Calculated properties

When Cu1 In1 Pt2 in Pmmm, #47 is calculated with PET-OMat-S (machine-learned potential), the E_form is -0.33 eV per atom. When C1 Hf2 N2 Ti1 in Imm2, #44 is calculated with rMS-RPBEl (remark: doubtful: it includes the strain energy of another functional's geometry), the E_form is -1.43 eV per atom. We ran DFT-PBEsol on N4 Sc1 V3 in Cmmm, #65 and found that its E_form is -1.38 eV per atom. We ran DFT (LDA) on InGa2BPN3 in Cm and found that its E_form is -0.35 eV per atom. We ran OFR2 on MoTiSi3C5 in P3m1 and found that its E_form is -0.02 eV per atom. We ran r²SCAN+SOC on As1 Na2 P1 Rb4 in P-6m2, #187 and found that its E_form is -0.41 eV per atom. We ran hybrid DFT (HSE06) on SrAgZn in P4/nmm (remark: doubtful: it includes the strain energy of another functional's geometry) and found that its E_form is -0.20 eV per atom. When H1 I1 O1 Th1 in R-3m, #166 is calculated with r²SCAN+D3(BJ), the E_form is -2.40 eV per atom. When Pb2 S1 Se3 Sn2 in Pmm2, #25 is calculated with DFT (r2SCAN), the E_form is -0.53 eV per atom. We ran DFT-PBEsol on Ga3 In3 Sb8 Y2 in P3m1, #156 and found that its E_form is -0.16 eV per atom. When Cd3 Mg3 S4 Te2 in P3m1, #156 is calculated with PET-OMat-S (machine-learned potential), the E_form is -0.84 eV per atom. When F2 Nb1 O8 Ta1 Zr2 in P2, #3 is calculated with DFT (r2SCAN), the E_form is -3.39 eV per atom. We ran DFT (LDA) on Rh3Al5 in Cmm2 (remark: doubtful: it includes the strain energy of another functional's geometry) and found that its E_form is -0.66 eV per atom. We ran MACE-MPA-0 (machine-learned potential) on As4 Ga2 In1 Sb1 in Pmm2, #25 and found that its E_form is -0.13 eV per atom. When Cu4 In1 Mg1 in F-43m, #216 is calculated with DFT-PBEsol, the E_form is -0.12 eV per atom. When LaIrAl5 in P4/mmm is calculated with DFT (LDA), the E_form is -0.60 eV per atom. We ran PET-OMAD-S (machine-learned potential) on MgHg4SSe4 in R3m and found that its E_form is -0.39 eV per atom. We ran MACE-MPA-0 (machine-learned potential) on Fe5 Ir1 in C2/m, #12 and found that its E_form is -0.03 eV per atom. We ran RPA@r²SCAN on C4 Hf1 Si3 in R3m, #160 and found that its E_form is -0.17 eV per atom. We ran SevenNet-0 (machine-learned potential) on Ag2 Ge1 Mg1 Se2 Te2 in C2, #5 and found that its E_form is -0.37 eV per atom. We ran MACE-MPA-0 (machine-learned potential) on Ba1 Ga1 Li1 Sb2 in I-4m2, #119 and found that its E_form is -0.65 eV per atom. When Nb1 Pt3 S6 Se2 in P3m1, #156 is calculated with r²SCAN+D3(BJ), the E_form is -0.66 eV per atom. When Cu1 N1 Ti3 in P6_3/mmc, #194 is calculated with hybrid DFT (HSE06) (remark: doubtful: it includes the strain energy of another functional's geometry), the E_form is -0.73 eV per atom. When Mn4 S1 Te3 in R3m, #160 is calculated with GAM (remark: not the ground state; doubtful: it includes the strain energy of another functional's geometry), the E_form is -0.38 eV per atom. When Ag1 Ba1 Ca1 Ir1 N1 in Imma, #74 is calculated with rev-vdW-DF2 (remark: doubtful: it includes the strain energy of another functional's geometry), the E_form is -0.55 eV per atom. We ran PET-OMat-S (machine-learned potential) on Cu3 La1 in R-3m, #166 and found that its E_form is -0.16 eV per atom. When Cu2 Pt1 in Fm-3m, #225 is calculated with SCAN, the E_form is 0.23 eV per atom. We ran optB88-vdW on D019 WIr3 (remark: doubtful: it includes the strain energy of another functional's geometry) and found that its E_form is -0.35 eV per atom. When Zn3WN4 in I-42m is calculated with DFT (LDA), the E_form is -0.76 eV per atom. We ran r²SCAN+D4 on Cd1 Mg1 S2 in P4/mmm, #123 and found that its E_form is -1.24 eV per atom. We ran DFT-PBEsol on Ge1 N4 Sc2 Zn1 in I-4, #82 and found that its E_form is -0.95 eV per atom. We ran hybrid DFT (HSE06) on Ge2 Hg2 Sr1 in I4/mmm, #139 and found that its E_form is -0.21 eV per atom.